First-principles data

* hexagonal niobium sulfide (Nb$_{3}$S$_{4}$) [No. 176], Sn on the Nb site, 1 in 12: DFT-r2SCAN electronic density of states near the Fermi level (within about 0.4 eV) 0.367 states/eV per atom
* hexagonal ScZn$_{2}$ intermetallic [No. 194], (10$\bar{1}$0) surface, 13.5 Å film: DFT-PBEsol electronic density of states near the Fermi level (within about 0.2 eV) 0.921 states/eV per atom
* orthorhombic MgSc$_{4}$In$_{3}$ intermetallic [No. 51], neutral Sc vacancy (site 1 of 2), 32-atom cell: DFT-HSE06 electronic density of states near the Fermi level (within about 0.4 eV) 0.547 states/eV per atom
* Zr2PS2 [R-3m]: r2SCAN+D3(BJ) cell length a 3.674 angstrom, c lattice constant 26.69 angstrom
* 8H-SiC [No. 186], Zn on the Si site (site 4 of 4), 3.12% Zn: DFT-HSE06 (remark: doubtful) computed largest energy gap near the Fermi level 1.292 eV, total spin moment m$_{s}$ of the cell 0.500 μ_B, largest local spin magnetic moment μ$_{spin}$ 0.090 μ_B; vs measured: undoped SiC (8H, P63mc): band gap = 2.86 eV (indirect, exciton gap)
* trigonal titanium aluminum nitride (Ti$_{6}$Al$_{2}$N) [No. 164], neutral Al-on-Ti antisite, 27-atom cell, from the pure elements: DFT-PBEsol formation enthalpy 0.3 eV
* Cu3Au-type Ni$_{3}$Mn: mBEEF electronic density of states near the Fermi level (within about 0.4 eV) 0.598 states/eV per atom, spin polarization near the Fermi level -17.71 %, largest local spin magnetic moment μ$_{spin}$ 3.622 μ_B; vs measured: ordered moment = 3.18 μB (for Mn, ordered alloy, average Mn moment)
* monoclinic rhodium tin antimonide (Rh$_{4}$Sn$_{3}$Sb) [No. 6], neutral native Sn interstitial, 32-atom cell, from the pure elements: DFT-PBEsol (remark: doubtful: a label or description may not fit the structure that was computed) formation enthalpy 2.7 eV